1. W2MoN3 in P-6m2, neutral C interstitial, 24-atom cell: DFT-PBE density of states within about 0.4 eV of the Fermi energy 0.376 states/eV per atom
2. rocksalt niobium monocarbide, neutral niobium-site vacancy, 32-atom cell: WC density of states within about 0.4 eV of the Fermi energy 0.351 states/eV per atom
3. Pt (platinum): revPBE (remark: doubtful: the average over energy may be far from the value at the Fermi level itself, and can even change the other way) density of states within about 0.4 eV of the Fermi energy 1.495 states/eV per atom
4. Ti2CN in #166, selenium substitutional on nitrogen, 25% Se: optB88-vdW density of states within about 0.4 eV of the Fermi energy 0.379 states/eV per atom